Simulation summary

We ran optB86b-vdW on Cr replacing W in C4SiTi2W (P3m1, no. 156) (1 out of 4) (remark: doubtful: the average over energy may be far from the value at the Fermi level itself, and can even change the other way) and found that its DOS within ~0.4 eV of E_F is 0.295 states/eV per atom and its electron spin polarization in an energy window around E_F is 4.13 %.
When a neutral Sn vacancy in Zr3Nb2Sn3 (P63/mcm) (32-atom cell) is calculated with HSE06, the DOS within ~0.4 eV of E_F is 0.520 states/eV per atom.